Simulation summary

With PBEsol on r2SCAN+rVV10 geometries, we obtain for a shorted capacitor of wurtzite Al0.67Sc0.33N (0001) between Mo(110) electrodes (8 cation planes thick, ordered alloy with zigzag chains of the rarer cation, bcc Mo strained to fit the film, abrupt single-domain model, with 1/3 N removed and 1/3 O added for each outermost cation at its top interface) (remark: not checked against measurements; such voltages were far off in lab checks, mostly with the wrong sign) a built-in voltage (top electron barrier minus bottom, at zero displacement field) of -0.24 V.